Calculated properties

| crystal | space group | case | theory | remark | result |
|---|---|---|---|---|---|
| HfZrMoGe<sub>2</sub> | Cmmm, #65 | - | r²SCAN | - | density of states within about 0.4 eV of the Fermi level 0.324 states/eV per atom; energy of mixing from Hf2MoGe2 and Zr2MoGe2 in the P4/mbm structure 0.273 meV/atom |
| alpha′-Ag<sub>3</sub>In | Pm-3m, #221 | (311) face, t<sub>film</sub> = 7.5 Å | rMS-RPBEl | doubtful: it includes the strain energy of another functional's geometry | surface energy 0.82 J/m2 |
| TaAuAg | P4/nmm, #129 | (110) face, t<sub>film</sub> = 8.1 Å | GGA-PBEsol | - | surface energy 1.87 J/m2 |
| TiRhCu<sub>2</sub> | P4/mmm, #123 | Va<sub>Cu</sub><sup>0</sup> center, calculated in a cell of 32 atoms | TASK | - | density of states within about 0.4 eV of the Fermi level 0.800 states/eV per atom |
| Ga4Al3As4Sb3 | P1 | Sn substituting for As (site 3 of 4), 1 in 8 | HSE | - | calculated widest gap near the Fermi level 0.817 eV; calculated gap between filled and empty levels 0.000 eV |
| CaRhGeSi<sub>2</sub> | I4mm, #107 | (100) face, t<sub>film</sub> = 4.2 Å | WC | doubtful: it includes the strain energy of another functional's geometry | surface energy 1.19 J/m2 |
| FeCoNi<sub>8</sub> | P4/m, #83 | - | r²SCAN | - | calculated band gap 0.00 eV |
| SbSeCl | P3m1, #156 | ultrathin sheet, 4L | r2SCAN+D3(BJ) | - | cleavage energy 0.36 J/m2 |